| formula | symmetry | theory | net magnetization [μB per atom] |
|---|---|---|---|
| Th2SbP | R-3m, No. 166 | r2SCAN | 0.00 |
| HfZnF6 | Fm-3m, No. 225 | r2SCAN | 0.00 |
| SrRuSi3 | I4mm | PBE | 0.00 |
| Al2Hg3S2Br4 | P-1, No. 2 | r2SCAN+rVV10 | 0.00 |
| Rb3TlF6 | P21/c | r2SCAN | 0.00 |
| TlScS2 | P63/mmc | r2SCAN+rVV10 | 0.00 |
| SnNiBaNa | Cmcm, No. 63 | r2SCAN | 0.00 |
| La2PbS4 | P222_1, No. 17 | r2SCAN+rVV10 | 0.00 |